Computed values

Formula, Space group, System, Functional, Mean transverse normal strain [%]
In2 S6 Zn3, P3m1, +1.5% axial strain in the [1-100] direction, r²SCAN+D3(BJ), -0.463
Br6 Gd1 Na3, R3, -0.75% axial strain in the [0001] direction, GGA-PBE, 0.245
Pb8 S6 Se1 Te1, R-3m, -0.5% axial strain in the [0001] direction, GGA-PBE, 0.167
C8 Pb1 Si7, P3m1, -2% axial strain in the [0001] direction, GGA-PBE, 0.240